One impact of a neutral 50 eV Ar atom on surface-fluorinated monoclinic HfO2(-111) (F areal density 18.3 nm⁻²) (incident along the normal, aimed at a point 0.1 Å from the middle of the widest gap between the top atoms, on a line that passes 1.73 Å from F 1.0 Å above the top and 1.85 Å from F 0.3 Å above the top, slab at 0 K, depths below the host's highest atom, negative above it) was studied in r2SCAN molecular dynamics (remark: one trajectory, not a mean), where its change in potential energy ΔU at t = 0.8 fs equals -0.03 eV, its change in potential energy ΔU at t = 5 fs equals -0.01 eV, its change in potential energy ΔU at t = 9.2 fs equals 0.39 eV, its change in potential energy ΔU at t = 13.4 fs equals 2.37 eV, its change in potential energy ΔU at t = 17.8 fs equals 10.76 eV and its change in potential energy ΔU at t = 23.1 fs equals 36.28 eV.

gaseous CF3I (name: trifluoroiodomethane) was studied in ωB97X-D3(BJ), where its Hirshfeld atomic charge of C equals 0.18 e, its Hirshfeld partial charge on each fluorine atom equals -0.07 e and its Hirshfeld atomic charge of I equals 0.04 e.

Within ωB97M-V//ωB97X-D3(BJ), the I-loss channel forming RuO2I⁻ in DEA to gaseous RuO2I2 (remark: not checked against measurements; unsure, as CCSD(T) disagrees) is found to have a 0 K thermochemical threshold energy of -2.20 eV.

The (Li(Ga) + F(O)) complex in monoclinic gallia (most stable geometry for each charge state) was studied in HSE (remark: not checked against measurements), where its variation in defect formation energy with Fermi level at the top of the valence band, charge state -1, isotropic volume change of -1.5% equals 5 meV, its variation in defect formation energy with Fermi level at the top of the valence band, charge state -1, isotropic volume change of +1.5% equals -14 meV, its change in defect formation energy at -2% biaxial strain in the (001) plane for charge state -1, with the Fermi level at the VBM equals -16 meV, its change in defect formation energy at +2% biaxial strain in the (001) plane for charge state -1, with the Fermi level at the VBM equals -136 meV, its ΔE^f (q = -1, E_F = E_v, σ ∥ [100], ε = -1%) equals -2 meV and its ΔE^f (q = -1, E_F = E_v, σ ∥ [100], ε = +1%) equals -2 meV.

An O vacancy (charge 0; 0.1 Å into the amorphous In3GaZn2O8 from the interface; nearest its centre are In at 1.6 Å, Ga at 1.8 Å and Al at 2.1 Å) in a stack of a-Al2O3/a-In3GaZn2O8 stack was studied in PBEsol on HSE06 geometries (remark: atoms' shifts narrowly missed their lab check; one small model of the interface; not converged with the cell's size), where its defect-induced O 1s XPS binding energy shift in the initial-state approximation for an atom located 2.9 Å from the center of the defect, ranked 3rd of the 3 types there in descending order of value equals -0.08 eV, its initial-state O 1s core-electron binding energy shift (ΔCEBE) induced by the defect on one atom lying 2.9 Å from its centre, the 2nd of 3 classes at that radius from highest to lowest value equals 0.00 eV, its defect-induced O 1s XPS binding energy shift in the initial-state approximation for the one atom of the highest-valued of 3 types located 2.9 Å from the center of the defect equals 0.36 eV, its defect-induced O 1s core-level binding energy shift (initial-state approximation, single atom at 3.0 Å from the defect centre, lower-valued of 2 groups there) equals -0.05 eV, its initial-state O 1s BE shift due to the defect for the atom with the higher of 2 distinct values 3.0 Å from its center equals 0.03 eV and its defect-induced initial-state Al 2p core-level shift for one atom 3.3 Å from the defect center equals -0.07 eV.

Within HSE06 on r2SCAN geometries, an O atom (bonded to 1 In and 3 Zn; 2.75 Å from the defect) at an O vacancy holding two H (charge 0; as two H on metals; the missing O was bonded to 1 In and 3 Zn; nearest metals Zn at 1.9 Å, Zn at 2.1 Å, Zn at 2.2 Å, In at 2.3 Å and Zn at 3.0 Å) in amorphous In-Zn-O with In:Zn = 1:3 (remark: such values missed their lab check; a learned potential made the glass) is found to have a ¹⁷O quadrupolar coupling constant C_Q of 3.00 MHz.

gaseous MoO2(OSiF(OSiH3)2)Br was studied in ωB97X-D3(BJ), where its permanent dipole moment equals 1.78 D.

Within PBEsol ΔSCF on r2SCAN+rVV10 geometries, a surface Mo atom (bonded to H and 10 Mo; level with the adsorbate-free surface's top heavy atom) beside reacted SiH2 (split into SiH (on Mo) and H (on Mo)) on bare (110)-oriented molybdenum surface (adsorbate coverage of 0.89 per nm²) (remark: its lab check passed, but had no case like this; other products may be lower) is found to have a Mo 3d5/2 BE (vs. E_F, one-point calibration to experiment) of 227.70 eV and a ΔE_B(Mo 3d5/2) relative to the substrate line of -0.20 eV.

tetragonal ZrO2 in P42/nmc with La at 12.5% and Ge at 6.25% of the cation sites and O vacancies at 3.12% of the O sites for charge neutrality (fully relaxed, single Zr26La4Ge2O62 SQS) was studied in r²SCAN (remark: the same calculation in r2SCAN+rVV10 missed its lab check; the polar phase is strongly distorted; a more distorted form of the stress-free polar phase is lower; the tetragonal cell is distorted, and is tetragonal only on average), where its ΔE relative to the polar Pca2_1 phase equals -52.6 meV per formula unit.

A Ga atom (bonded to 4 O; 3.43 Å from the defect) at interstitial H (charge -1; as H on metal; nearest metals In at 1.7 Å, Ga at 2.9 Å, In at 2.9 Å, Ga at 3.4 Å and Ga at 3.5 Å) in low-density non-crystalline InGaZnO4 (mass density 5.53 g/cm³) was studied in r²SCAN (remark: such values missed their lab check; a learned potential made the glass; usually not the lowest form at this charge; includes a lasting rearrangement of the glass; the sign means little, as η is near 1), where its ⁷¹Ga quadrupolar coupling constant C_Q equals 15.8 MHz and its quadrupolar asymmetry equals 0.97.

Within ωB97M(2)//PBE0-D3(BJ), the gas-phase reaction GaMe2(SiH3) → GaMe2 + SiH3 (remark: not checked against measurements) is found to have a bond-breaking enthalpy at 298 K of 290.4 kJ/mol.

the gas-phase dissociative ionization e⁻ + IrCp(cod) → Ir(cod)⁺ + Cp + 2 e⁻ (cod: 1,5-cyclooctadiene) was studied in ωB97M-V//ωB97X-D3(BJ) (remark: not checked against measurements), where its 0 K thermochemical threshold energy equals 10.90 eV.